Simulation summary

Calculations on the gas-phase ion-pair formation e⁻ + CF3CH=CF2 → CF2=CH⁻ + CF3⁺ + e⁻ (parent molecule: 1,1,3,3,3-pentafluoropropene) with PBE0-D3(BJ)//ωB97X-D3(BJ) (remark: not checked against measurements) yield an E_th (thermochemical, 0 K) of 11.95 eV.

Calculations on the gas-phase dissociative ionization e⁻ + GaMeI → GaI⁺ + CH3 + 2 e⁻ with PBE0-D3(BJ)//ωB97X-D3(BJ) (remark: not checked against measurements) yield an E_th (thermochemical, 0 K) of 10.01 eV.